Simulation summary

Pt5CdP (P4/mmm)
functional: HSE06
mean atomic volume: 15.6 Å³/atom

Sn2Ge3 (R3m)
functional: r2SCAN+SOC
mean atomic volume: 27.6 Å³/atom